Task: estimate the hybrid DFT (HSE06) result for orthorhombic B2 Cu1 Ir2 Sc1 (space group No. 65) (remark: without LO-TO splitting).
Answer: maximum zone-center phonon frequency (no LO-TO splitting) 635 cm^-1